Calculated properties

At the DFT-r2SCAN level, Ca10O25V6 (P-6) shows a spontaneous polarization of 0.0 μC/cm².

At the r2SCAN+U level, AsCuFeO6 (C2/c) shows a single-axis rms displacement u_rms (Cu, 298 K) of 0.079 Å, a single-axis rms displacement u_rms (Fe, 298 K) of 0.060 Å, a single-axis rms displacement u_rms (As, 298 K) of 0.061 Å and a single-axis rms displacement u_rms (O, 298 K) of 0.074 Å.

According to HSE06 + SOC, electrons in VO(PO4) (P4/n) (remark: The electrons are so heavy that they may hop rather than move in bands, which the calculation assumes) has a Seebeck coefficient (1e+18 cm⁻³ doping, 300 K) of -757 μV/K, a Seebeck coefficient (1e+19 cm⁻³ doping, 300 K) of -558 μV/K, a Seebeck coefficient (1e+20 cm⁻³ doping, 300 K) of -362 μV/K and a Seebeck coefficient (1e+21 cm⁻³ doping, 300 K) of -182 μV/K.

At the HSE06 + SOC level, As2Sr2Zn (Cmc21) shows an intrinsic a-axis thermopower at 600 K of -135 μV/K, an intrinsic a-axis thermopower at 900 K of -182 μV/K, a thermoelectric power of the undoped crystal parallel to the b axis at 600 K of -554 μV/K, a thermoelectric power of the undoped crystal parallel to the b axis at 900 K of -290 μV/K, a Seebeck tensor component S_cc at 600 K without doping of -790 μV/K and a Seebeck tensor component S_cc at 900 K without doping of -503 μV/K.